4H-CSi [P6<sub>3</sub>mc, hexagonal], Au<sub>Si</sub>, 4H polytype, charge 0, spin 3/2, on the hexagonal site of Si, about C3v symmetry, nucleus: Si with 4 C at 1.86 to 1.88 Å, 3.11 Å from the atom with the most spin, mean of 3 alike by DFT-HSE06 => atomic spin population (Voronoi partitioning) 0.017 electrons, s-projected spin magnetization within the atom's PAW sphere -0.001 electrons, spin-up minus spin-down p occupation in the atom's PAW sphere -0.003 electrons, integrated d spin density inside the atomic PAW sphere 0.010 electrons